Calculated properties

Crystal & Space group & Functional & Remark & First peak of the N K edge with a whole hole [eV] & First inflection of the N K edge with a whole hole [eV] & Tallest peak of the N K edge with a whole hole [eV] \\
\hline
(NO2)PtF6 & No. 65 & r2SCAN, with a whole hole & may be 1 to 2 eV off in a magnet with no gap & 405.75 & 405.3 & 405.8 \\